{"formula": "platinum over an initial layer of iridium on BO2-terminated BaZrO3 strained by −2% with titanium incorporated at the dielectric surface", "xc": "PBEsol slabs in finite fields", "dead layer [Å of SiO₂]": 0.566, "capacitor's equivalent oxide thickness [Å]": 1.57}
{"formula": "platinum on BO2-terminated BaZrO3 strained by +0% with titanium incorporated at the dielectric surface", "xc": "PBEsol", "dead layer [Å of SiO₂]": 0.293, "work of separation [J/m²]": 2.42}